DFT results

Task: estimate the rev-vdW-DF2//r²SCAN+rVV10 result for F₂ adsorbed on the hydroxylated (1̄11) surface of monoclinic HfO₂ carrying 2.3 terminal OH, 2.3 bridging OH and 2.3 H₂O per nm² (coverage 0.76 per nm², reacted: split into 2 × F (on Hf), 1 F-F bond opened) (remark: not checked against measurements; other products may be lower).
Answer: reactive adsorption energy E_ads vs. gas-phase adsorbate (more negative = stronger binding) -3.65 eV

Task: estimate the HSE06-D3//r²SCAN+rVV10 result for SiMe3Cl adsorbed on hydroxylated bixbyite In2O3(111), with 3.4 bridging OH per nm² (coverage 0.56 per nm², reacted: split into SiC3H9 (on O) and Cl (on In), 1 Si-Cl bond opened) (remark: not checked against measurements; other products may be lower).
Answer: reactive adsorption energy E_ads vs. gas-phase adsorbate (more negative = stronger binding) -2.15 eV